Calculated properties

With DFT-HSE06, we obtain for Si on Sn's site in rutile SnO2 (space group P42/mnm) (remark: the host's gap may be too narrow) a charge-state transition level (1+/0) referenced to the VBM of 0.51 eV and a charge-state transition level (1+/0) under the CBM of 2.36 eV.